First-principles data

1. HfVSi$_{2}$Ge$_{2}$ (space group No. 22): LAK (remark: doubtful: it includes the strain energy of another functional's geometry) ΔE$_{mix}$ vs. F222 VSiGe and F222 HfSiGe 56.65 meV/atom
2. Hf$_{3}$VSi$_{4}$Ge$_{4}$ (space group No. 21): PBE (remark: doubtful: it includes the strain energy of another functional's geometry) ΔE$_{mix}$ vs. F222 VSiGe and F222 HfSiGe 23.54 meV/atom